amorphous Al0.5N0.5, substitutional Ge on the Al site by HSE06 (remark: this method missed its lab check in oxides; a learned potential made the glass) → standard deviation over sites of the vertical level above valence band (charge 0 to +1) 0.52 eV, standard deviation over sites of the vertical level above valence band (charge 0 to -1) 0.56 eV, standard deviation over sites of the vertical level above valence band (charge -1 to 0) 0.43 eV